Calculated properties

When Cs2HgOH (space group P2_1/m, #11) is calculated with r²SCAN+rVV10, the CIELAB lightness L* is 50, the color coordinate a* is 13, the CIELAB b* is 44 and the chroma C* is 46.
We ran r2SCAN on Sr4PdAg3 (space group Pmm2, #25) and found that its unscreened Drude plasma energy is 3.80 eV, its lowest bare plasma energy over all polarisations is 2.94 eV, its lowest plasmon energy is 5.83 eV, its localised surface plasmon Q factor (−ε1/ε2) for 633 nm light is 0.64, its solar-weighted absorptance of an optically thick sample is 40 % and its luminous transmittance of a 10 nm thick film is 44 %.